Computed values

Q: What does DD-RSH-CAM give for Zn3Cd3Se2Te4 in P3m1?
A: The calculated band gap Eg is 1.2 eV.

Q: What does BEEF-vdW give for Pt3SnS8 in C2/m, #12 (remark: doubtful: it relaxed to a cell whose proportions differ from the given one's by over 8%)?
A: The atomic volume is 22 Å3/atom.

Task: estimate the LDA result for Rb2HSeI in P21/m (remark: doubtful: it includes the strain energy of another functional's geometry).
Answer: heat of formation -1.1 eV/atom

Q: What does LDA give for Nb2MoRu in P4/mmm?
A: The atomic volume is 15 Å3/atom.

Task: estimate the r2SCAN result for ordered Cd0.25Hg0.5Zn0.25S0.25Te0.75 in Amm2, #38.
Answer: atomic volume 31 Å3/atom

Q: What does r2SCAN give for Rb3KS2 in P-4m2 (remark: without LO-TO splitting)?
A: The top zone-centre optical mode is 183 cm-1.

Q: What does PBEsol give for CrB3 in R-3m, #166?
A: The atomic volume is 8 Å3/atom.

Q: What does r2SCAN+D3(BJ)-ATM give for AlCuMg in Imma, #74 (under an applied pressure of 15 GPa)?
A: The density of states within about 0.2 eV of the Fermi energy is 0.184 states/eV per atom.

Task: estimate the rVV10 result for ZnRh2Hf in Fm-3m, #225.
Answer: atomic volume 16 Å3/atom

Q: What does PET-OMAD-S (machine-learned potential) give for Al4P2AsSb in Amm2 (+1.5% biaxial strain in the (001) plane, other dimensions held)?
A: The strain energy per atom is 4.833 meV atom⁻¹ and the average in-plane stress (tensile positive) is 2.178 GPa.

Q: What does r2SCAN give for MgIn2 in C2/m, #12?
A: The heat of formation is -0.1 eV/atom.

Q: What does PET-OMat-S (machine-learned potential) give for InGa3N3As in P3m1?
A: The atomic volume is 15 Å3/atom.